Simulation summary

## rhombohedral CaBaS₂ [R-3m, #166], +0.8% (0001) biaxial strain
HSE06 results
a-axis lattice constant: 4.307 Å
c lattice constant: 20.95 Å
ρ: 3.576 g/cc
mean nearest-neighbour distance: 2.990 Å
shortest center-to-vertex distance in the Ca coordination polyhedron: 2.937 Å
longest center-to-vertex distance in the Ca coordination polyhedron: 2.937 Å

## tetragonal dibarium germanate [I4/mmm, #139]
PBEsol results
lowest zone-center optical phonon frequency (negative if imaginary): 102.3 1/cm
average κL at room temperature: 6.202 W/m-K
phonon thermal conductivity perpendicular to the c-axis at room temperature: 7.075 W/m-K
directionally averaged lattice thermal conductivity at room temperature without isotope scattering: 6.224 W/m-K

## MgY2Ag [P4/mmm]
PBEsol results
Debye temperature ΘD from the average sound velocity: 264.6 K

## tetragonal Cu₂NiCo [I-4m2, #119]
EAM (force field) results
bulk modulus B0: 146 GPa

## tetragonal BiTl₄Sb₃ [I4/mmm, #139]
rVV10 results
remark: without LO-TO splitting
highest Γ-point phonon frequency: 83 1/cm

## orthorhombic CdMg₃O₄ [Pmmm, #47], ε_[100] = +1.5%, uniaxial
PBEsol results
lowest zone-center optical phonon frequency (negative if imaginary): 109.7 1/cm
one-third of the trace of the high-frequency dielectric tensor: 3.991
directionally averaged long-wavelength refractive index: 1.998

## hexagonal AuLuO₂ [P6₃/mmc, #194]
MACE-MPA-0 (machine-learned potential) results
lowest zone-center optical phonon frequency (negative if imaginary): 35.30 1/cm

## tetragonal Al₂GaN₂As [I-4m2, #119]
PBEsol results
electron-phonon resistivity at 300 K: 54.5 μΩ cm